First-principles data

Task: estimate the rev-vdW-DF2 result for an adlayer of CH3O on Rh(111) (1.01 nm² cell).
Answer: work function (1.0 per nm²) 4.82 eV, mean Bader charge per adsorbate (1.0 per nm²) -0.40 e, work function (3.0 per nm²) 3.93 eV, mean Bader charge per adsorbate (3.0 per nm²) -0.44 e, work function (4.0 per nm²) 3.59 eV and mean Bader charge per adsorbate (4.0 per nm²) -0.45 e

Q: What does rev-vdW-DF2 give for an adlayer of atomic Si on Si-terminated C49-TiSi2(021) (axes a < c < b) (1.36 nm² cell) (remark: lies above a mixture of thinner and denser layers in rev-vdW-DF2)?
A: The work function (5.9 per nm²) is 4.96 eV, the mean Bader charge per adsorbate (5.9 per nm²) is -0.02 e, the work function (7.4 per nm²) is 4.96 eV, the mean Bader charge per adsorbate (7.4 per nm²) is -0.06 e, the work function (9.6 per nm²) is 4.77 eV and the mean Bader charge per adsorbate (9.6 per nm²) is -0.07 e.